Computed values

According to DFT-r2SCAN, BaCa2Cu2Ge2 [R-3m] has a CIE L* of 74, a color coordinate a* of 0.00, a color parameter b* of -3 and a chroma C* of 3. According to DFT-r2SCAN, Ca3Zn3Ga2 [Cmcm] has a CIE L* of 82, a color coordinate a* of -1, a color parameter b* of 6 and a chroma C* of 6. According to DFT-r2SCAN, Ta2Nb3Mo2 [R-3m] has a CIE L* of 80, a color coordinate a* of 1, a color parameter b* of 1 and a chroma C* of 2. At the DFT-r2SCAN level, AgAuSn6 [R-3] shows a CIE L* of 92, a color coordinate a* of 1, a color parameter b* of 0.00 and a chroma C* of 1. According to DFT-r2SCAN, Ti2WRu [P4/mmm] has a CIE L* of 79, a color coordinate a* of 0.00, a color parameter b* of 1 and a chroma C* of 1. According to DFT-r2SCAN, Zr3IrPd [Cmcm] has a CIE L* of 79, a color coordinate a* of 2, a color parameter b* of 6 and a chroma C* of 7. At the DFT-r2SCAN level, MgZn3Al3 [P63/m] shows a CIE L* of 95, a color coordinate a* of 0.00, a color parameter b* of 0.00 and a chroma C* of 0.00. At the DFT-r2SCAN level, Tb3Tl5 [Cmcm] shows a CIE L* of 81, a color coordinate a* of 1, a color parameter b* of 2 and a chroma C* of 2. According to DFT-r2SCAN, MgNiRh2 [I-4m2] has a CIE L* of 86, a color coordinate a* of -1, a color parameter b* of 1 and a chroma C* of 1. At the DFT-r2SCAN level, ScIrSn2 [Cmcm] shows a CIE L* of 78, a color coordinate a* of 2, a color parameter b* of 4 and a chroma C* of 4. At the DFT-r2SCAN level, YPd4P2 [Cmmm] shows a CIE L* of 77, a color coordinate a* of 1, a color parameter b* of 6 and a chroma C* of 6. At the DFT-r2SCAN level, CaPd8 [I4/mmm] shows a CIE L* of 83, a color coordinate a* of -1, a color parameter b* of 6 and a chroma C* of 6. According to r2SCAN+rVV10, Ba2AuGa [R3m] has a CIE L* of 80, a color coordinate a* of -3, a color parameter b* of 10 and a chroma C* of 10. At the DFT-r2SCAN level, AgIn6Ga2 [C2/m] shows a CIE L* of 94, a color coordinate a* of 0.00, a color parameter b* of 1 and a chroma C* of 1. According to DFT-r2SCAN, PdSbSe [P213] has a CIE L* of 73, a color coordinate a* of 3, a color parameter b* of -4 and a chroma C* of 5. According to DFT-r2SCAN, Zr2Ir2In [P4/mbm] has a CIE L* of 77, a color coordinate a* of -1, a color parameter b* of 4 and a chroma C* of 4. At the DFT-r2SCAN level, Mg3Au7 [C2/m] shows a CIE L* of 89, a color coordinate a* of 1, a color parameter b* of 6 and a chroma C* of 6. At the DFT-r2SCAN level, Ti2FeGa2 [I41/amd] shows a CIE L* of 80, a color coordinate a* of 2, a color parameter b* of 3 and a chroma C* of 4. According to DFT-r2SCAN, HfZr2Sn4Sb2 [C2] has a CIE L* of 82, a color coordinate a* of -2, a color parameter b* of 2 and a chroma C* of 3. At the DFT-r2SCAN level, Mg4AlB10 [P6/mmm] shows a CIE L* of 71, a color coordinate a* of 2, a color parameter b* of 6 and a chroma C* of 6. According to DFT-r2SCAN, YZr5N6 [C2/m] has a CIE L* of 96, a color coordinate a* of -8, a color parameter b* of 22 and a chroma C* of 24. At the DFT-r2SCAN level, Ba3Zn4Ga2 [C2/m] shows a CIE L* of 76, a color coordinate a* of 6, a color parameter b* of 16 and a chroma C* of 18. At the DFT-r2SCAN level, Y4Pd12In [Im-3m] shows a CIE L* of 80, a color coordinate a* of 1, a color parameter b* of 3 and a chroma C* of 3. At the DFT-r2SCAN level, LaAu2Al2 [I4/mmm] shows a CIE L* of 80, a color coordinate a* of -4, a color parameter b* of 7 and a chroma C* of 8. According to DFT-r2SCAN, CoCuSb [P4/nmm] has a CIE L* of 73, a color coordinate a* of 1, a color parameter b* of -5 and a chroma C* of 5. According to DFT-r2SCAN, Sr2Pt4ZnAl3 [P-4m2] has a CIE L* of 85, a color coordinate a* of -4, a color parameter b* of 10 and a chroma C* of 11. At the DFT-r2SCAN level, SrMgIn2 [Pnma] shows a CIE L* of 86, a color coordinate a* of -2, a color parameter b* of 2 and a chroma C* of 2. At the DFT-r2SCAN level, HfPdAg [P4/nmm] shows a CIE L* of 72, a color coordinate a* of -2, a color parameter b* of -1 and a chroma C* of 2. At the DFT-r2SCAN level, Ba2Au6Sn3 [P-62m] shows a CIE L* of 74, a color coordinate a* of 7, a color parameter b* of 1 and a chroma C* of 7. According to DFT-r2SCAN, Mg5Ga [Amm2] has a CIE L* of 95, a color coordinate a* of 0.00, a color parameter b* of 0.00 and a chroma C* of 0.00. According to DFT-r2SCAN, Al [P4132] has a CIE L* of 97, a color coordinate a* of 0.00, a color parameter b* of 0.00 and a chroma C* of 0.00. At the DFT-r2SCAN level, Hf3Pd4In [P4/mmm] shows a CIE L* of 69, a color coordinate a* of 5, a color parameter b* of 7 and a chroma C* of 9.